DFT results

- LiH2N (space group C2), neutral Li vacancy (14-fold site), 32-atom cell, from the pure elements: GGA-PBE defect formation energy 3.25 eV
- indium aluminum gallium nitride InAlGaN3 (space group Pmm2), neutral indium monovacancy (site 2 of 2), vs. pure elements, 24 atoms/cell: SCAN (remark: doubtful: it includes the strain energy of another functional's geometry) defect formation energy 5.35 eV
- ordered Al0.75In0.25N (space group Pm-3m), neutral aluminum on the indium site, vs. pure elements, 32 atoms/cell: GGA-PBEsol defect formation energy -4.92 eV
- BeGeCTe (space group I212121), neutral Be vacancy, under +3% of biaxial strain in the (010) plane (on the ordered crystal's own axes), 32-atom cell, from the pure elements: GGA-PBEsol defect formation energy 1.73 eV
- demicheleite-(I) (BiSI) (space group Pnma), neutral I-on-Bi antisite, 24-atom cell, from the pure elements: DFT-LDA (remark: doubtful: it includes the strain energy of another functional's geometry) defect formation energy 2.15 eV
- AlGaN2 (space group R-3m), neutral N vacancy, 28-atom cell, from the pure elements: MACE-MPA-0 (machine-learned potential) defect formation energy 3.29 eV
- Sn2Si4C5Ge (space group P3m1), neutral carbon monovacancy (site 2 of 5), vs. pure elements, 36 atoms/cell: GGA-PBE defect formation energy 3.01 eV
- ordered Cs2Hg0.5Cd0.5Te (space group R-3m), neutral tellurium monovacancy, biaxially strained by -2% in the (0001) plane ({111} in cubic notation), cell of 32 atoms, elemental reference states: rev-vdW-DF2 (remark: doubtful: it includes the strain energy of another functional's geometry) defect formation energy 3.11 eV